{"compound": "low-density amorphous InGaZnO₄ (4.75 g/cm³)", "system": "O atom (neighbours Zn at 1.95 Å (which has 3 O), Zn at 2.09 Å (3 O), In at 2.15 Å (5 O), In at 2.18 Å (5 O); 2.77 Å from the defect) at an O vacancy holding one H (charge -1; as H on metal; the missing O was bonded to 1 In and 3 Zn; nearest metals Zn at 1.7 Å, In at 2.0 Å, Zn at 2.3 Å, Zn at 3.1 Å and Zn at 3.2 Å)", "method": "r2SCAN", "remark": "not checked against measurements; a learned potential made the glass; it may ionize in a larger cell; metals trap two of the electrons, and in HSE06 such forms are almost never as stable as charge +1; without the cell's charged background, about 0.2 eV higher per unit of positive charge; with the core hole its sign may differ", "O 1s BE shift (initial state only) vs. mean O BE of the defect-free film [eV]": 0.42, "initial-state contribution to the O 1s binding energy shift, referenced to the same atom with no defect present [eV]": 0.45}